Calculated properties

Formula  Symmetry  Method  Result
Nb2VC2  C2/m  DFT-PBEsol  lowest optical phonon at the zone centre (negative if imaginary) 179.0 cm⁻¹
Sr3CaF8  I4/mmm  r²SCAN+D3(BJ)  calculated widest gap near the Fermi level 7.673 eV; calculated gap between filled and empty levels 7.673 eV